Computed values

Q: What does HSE06 give for a neutral Cu-on-Au antisite in AuCu7 in Fm-3m (32-atom cell)?
A: The density of states N(E) averaged over approximately E_F ± 0.4 eV is 0.236 states/eV per atom.

Q: What does PBEsol give for gold replacing iridium (site 2 of 3) in Ir4La2MgSi3 in C222 (1 in 12)?
A: The density of states N(E) averaged over approximately E_F ± 0.4 eV is 0.563 states/eV per atom.

Q: What does rev-vdW-DF2 give for barium replacing lanthanum in Pd4La3 in R-3 (1 in 12)?
A: The density of states N(E) averaged over approximately E_F ± 0.4 eV is 0.575 states/eV per atom.

Q: What does PBEsol give for gold replacing platinum (site 1 of 5) in ZnPt14V in P4/mmm (1 in 28)?
A: The density of states N(E) averaged over approximately E_F ± 0.4 eV is 0.999 states/eV per atom.

Q: What does LDA give for perovskite AlTi3C?
A: The density of states N(E) averaged over approximately E_F ± 0.4 eV is 0.699 states/eV per atom.

Q: What does AM05 give for a neutral niobium monovacancy (site 2 of 2) in Nb3Ca2O8 in C2/m (26-atom cell) (remark: doubtful: a missing or small moment may come from starting with too little spin, or none)?
A: The density of states N(E) averaged over approximately E_F ± 0.4 eV is 0.114 states/eV per atom.

Q: What does LDA give for CuAuPt4Co2 in P4mm?
A: The density of states N(E) averaged over approximately E_F ± 0.4 eV is 1.050 states/eV per atom, the near-E_F spin polarization is -32.86 % and the largest on-site spin moment is 1.815 Bohr magnetons.

Q: What does r2SCAN give for chromium replacing niobium in Cr3Si-type PtNb3 (1 in 24)?
A: The density of states N(E) averaged over approximately E_F ± 0.4 eV is 0.981 states/eV per atom, the near-E_F spin polarization is 3.87 %, the total spin magnetic moment of the cell is 3.393 Bohr magnetons and the largest on-site spin moment is 2.931 Bohr magnetons.

Task: estimate the r2SCAN result for TcNa4O5 in I4 (remark: doubtful: the cells may be in different spin or electronic states, so their differences needn't come from the stated change).
Answer: density of states N(E) averaged over approximately E_F ± 0.4 eV 0.381 states/eV per atom

Q: What does PBEsol give for Te substituting for P in MgCuPI in Pmm2 (25% Te)?
A: The density of states N(E) averaged over approximately E_F ± 0.4 eV is 0.350 states/eV per atom.

Task: estimate the PBEsol result for CdY2Ge2 in P4/mbm.
Answer: density of states N(E) averaged over approximately E_F ± 0.4 eV 0.322 states/eV per atom

Task: estimate the HSE06 result for a neutral phosphorus monovacancy (next to 3 B) in InB4P5 in Cm (30-atom cell).
Answer: density of states N(E) averaged over approximately E_F ± 0.4 eV 0.096 states/eV per atom

Task: estimate the HSE06 result for Zr2Sc2SeS5 in Pm.
Answer: density of states N(E) averaged over approximately E_F ± 0.4 eV 0.211 states/eV per atom and ΔH_mix relative to ScZrSe3 (P-6c2) and ScZrS3 (P-6c2) 2.799 meV per atom

Task: estimate the vdW-DF-C09 result for ordered TaSe0.25S2.75 in Pm.
Answer: density of states N(E) averaged over approximately E_F ± 0.4 eV 0.171 states/eV per atom

Task: estimate the SOGGA result for strontium replacing barium in AgMg3Ba2 in R-3m (1 in 8).
Answer: density of states N(E) averaged over approximately E_F ± 0.4 eV 0.847 states/eV per atom

Q: What does HSE06 give for a neutral Co vacancy in Fe4Co4Ni5 in I4/m (26-atom cell)?
A: The density of states N(E) averaged over approximately E_F ± 0.4 eV is 0.242 states/eV per atom, the near-E_F spin polarization is -10.91 %, the total spin magnetic moment of the cell is 46.28 Bohr magnetons and the largest on-site spin moment is 3.391 Bohr magnetons.

Q: What does HSE06 give for Mg2FeCo3 in R-3m?
A: The density of states N(E) averaged over approximately E_F ± 0.4 eV is 0.265 states/eV per atom, the near-E_F spin polarization is -2.70 % and the largest on-site spin moment is 3.292 Bohr magnetons.

Q: What does HSE06 give for neutral antisite silver on the chromium sublattice in ZnAgCr4S8 in I-4m2 (28-atom cell)?
A: The density of states N(E) averaged over approximately E_F ± 0.4 eV is 0.257 states/eV per atom, the near-E_F spin polarization is 25.84 %, the total spin magnetic moment of the cell is 18.4 Bohr magnetons and the largest on-site spin moment is 2.909 Bohr magnetons.

Q: What does r2SCAN+D3(BJ)-ATM give for neutral antisite lanthanum on the silver sublattice in AgPd2La3 in R-3c (24-atom cell)?
A: The density of states N(E) averaged over approximately E_F ± 0.4 eV is 0.903 states/eV per atom.

Q: What does r2SCAN+SOC give for RhTi5Sb2 in I4/mcm?
A: The density of states N(E) averaged over approximately E_F ± 0.4 eV is 1.146 states/eV per atom.

Q: What does LDA give for phosphorus replacing arsenic (5-fold site) in Ni3Ca2As4 in P4mm (1 in 16)?
A: The density of states N(E) averaged over approximately E_F ± 0.4 eV is 0.556 states/eV per atom.

Q: What does HSEsol give for Ag8AuPt2 in C2/m?
A: The density of states N(E) averaged over approximately E_F ± 0.4 eV is 0.258 states/eV per atom.

Q: What does PBEsol give for PdY2Ge2 in P4/mbm?
A: The density of states N(E) averaged over approximately E_F ± 0.4 eV is 0.575 states/eV per atom.

Task: estimate the r2SCAN+SOC result for a neutral Mg vacancy in MgIr2Sn2 in Pmmn (30-atom cell).
Answer: density of states N(E) averaged over approximately E_F ± 0.4 eV 0.402 states/eV per atom

Q: What does LDA give for tantalum replacing hafnium (14-fold site) in CoHf6P2 in P31m (1 in 18)?
A: The density of states N(E) averaged over approximately E_F ± 0.4 eV is 0.721 states/eV per atom.

Q: What does r2SCAN give for Nb5WCN5 in Cm?
A: The density of states N(E) averaged over approximately E_F ± 0.4 eV is 0.203 states/eV per atom.

Q: What does PBEsol give for a neutral antimony monovacancy (next to 5 Ag, 2 In and 2 Sn) in SnIn3Ag10Sb2 in Pm (32-atom cell)?
A: The density of states N(E) averaged over approximately E_F ± 0.4 eV is 0.335 states/eV per atom.

Task: estimate the HSE12+SOC result for a neutral lanthanum monovacancy (10-fold site) in La8Ge5Bi in I-4 (28-atom cell) (remark: doubtful: the average over energy may be far from the value at the Fermi level itself, and can even change the other way).
Answer: density of states N(E) averaged over approximately E_F ± 0.4 eV 0.301 states/eV per atom

Task: estimate the r2SCAN result for strontium replacing lanthanum (18-fold site) in Pd3CoLa2Ge4 in P4mm (1 in 8).
Answer: density of states N(E) averaged over approximately E_F ± 0.4 eV 0.625 states/eV per atom

Q: What does MS-PBEl give for a neutral chromium monovacancy in Pd5CrP in P4/mmm (28-atom cell)?
A: The density of states N(E) averaged over approximately E_F ± 0.4 eV is 0.551 states/eV per atom, the near-E_F spin polarization is 49.12 %, the total spin magnetic moment of the cell is 9.128 Bohr magnetons and the largest on-site spin moment is 3.214 Bohr magnetons.

Q: What does r2SCAN give for neutral interstitial carbon in GaAgSc2 in Fm-3m (32-atom cell)?
A: The density of states N(E) averaged over approximately E_F ± 0.4 eV is 0.637 states/eV per atom.

Task: estimate the r2SCAN-L result for Ti6PdSb2 in P31m.
Answer: density of states N(E) averaged over approximately E_F ± 0.4 eV 0.917 states/eV per atom